{"formula": "Ga₂Rh₄Mn₃Zr", "sg": "#166", "case": "pair: Ga Mn", "xc": "PET-OMATPES, in a cluster expansion on structures that the potential relaxed and DFT didn't", "remark": "not scaled to DFT", "chemical ordering energy from a cluster expansion fitted to a machine-learning potential and rescaled to DFT [meV atom⁻¹]": 36}